First-principles data

r2SCAN meta-GGA predicts that Sn3IrF3 in R-3c, no. 167 has a formation enthalpy of -1.71 eV atom⁻¹.
r2SCAN+U gives Cu3In2AlO6 in P63/mcm, no. 193 a magnetization M of 0.00 μ_B/atom.
r2SCAN meta-GGA predicts that Pd5BH4 in I4/m, no. 87 has a formation enthalpy of -0.08 eV atom⁻¹.
anisotropic Eliashberg theory in r2SCAN gives ScZrH6 in Pm-3, no. 200 (spin-orbit: if heavy) an anisotropic Eliashberg Tc (r2SCAN, with any spin-orbit correction) of 16.1 K.
HSE06 hybrid DFT predicts that Cs2Se2S in Pmc21, no. 26 has a calculated band gap Eg of 1.78 eV.
HSE06 hybrid DFT predicts that titanium(IV) fluoride (TiF4) in I4/mmm, no. 139 has a calculated direct gap Eg^dir of 5.02 eV.
optB86b-vdW gives Zr2CH2 in P-3m1, no. 164 a mass per unit volume of 6.14 g/cm3, an energy relative to the most stable decomposition products of -127 meV/atom and a density of states at the Fermi energy of 0.13 per eV per atom.
r2SCAN meta-GGA gives W3B4 in Immm, no. 71 a formation enthalpy of -0.25 eV atom⁻¹.
r2SCAN meta-GGA gives Y2CF2 in P-3m1, no. 164 a formation enthalpy of -2.70 eV atom⁻¹.
HSE06 hybrid DFT predicts that BaAu2SiTe4 in I222 (temperature: 300) has a lattice thermal conductivity along the most conductive direction at 300 K from the Boltzmann transport equation with HSE06 of 0.65 W/m-K, a HSE06-BTE average κ_lat at 300 K with no isotope scattering of 0.46 W/m-K, a fractional four-phonon scattering rate Γ4/Γ_tot of heat-carrying phonons at 300 K from the HSE06 Boltzmann transport equation (BTE) of 20.7 %, a MFP below which phonons contribute 50% of κ_lat at 300 K (HSE06, BTE) of 6.1 nm, a lattice thermal conductivity κa at 300 K (Boltzmann transport, HSE06 hybrid functional) of 0.65 W/m-K and a κ_lat along the b axis at 300 K from the phonon Boltzmann equation in HSE06 of 0.22 W/m-K.
r2SCAN meta-GGA gives GaTi3N2 in P63/mmc, no. 194 a shear modulus G of 127.4 GPa and a modulus of elasticity of 314 GPa.
a learned potential, on a structure that the potential relaxed and DFT didn't gives Li4Bi2O in P4/mmm, no. 123 a MLIP-relaxed volume (no DFT relaxation) of 16.65 Å^3/atom, a formation energy from a machine-learning potential on its own relaxed structure without DFT relaxation of -1.093 eV atom⁻¹ and a MLIP energy above competing phases (MLIP-relaxed structure, no DFT relaxation) of 52 meV/atom.
r2SCAN meta-GGA predicts that TmCuTe2 in P2/m (remark: 4f levels left out) has a calculated direct gap Eg^dir of 0.88 eV and a calculated E_gap with SO coupling of 0.23 eV.
r2SCAN meta-GGA gives bismuth trioxide (Bi2O3) in Fd-3m, no. 227 a static εr of 14.0. As measured, Bi2O3 (P21/c) has a static permittivity of 18.2 (298 K, at 2 MHz).
PBEsol, with HSE06's band energies predicts that CaBiSbO6 in P312, no. 149 (carriers: electrons) has a relative contribution of acoustic phonons to the resistivity for conduction electrons, to the nearest 5 per cent of 0.00 % and a conduction-band density-of-states mass from the HSE06 band structure of 0.45 m₀.
r2SCAN meta-GGA predicts that Sc2SnTe3Se in R3m, no. 160 has a compression modulus of 24 GPa.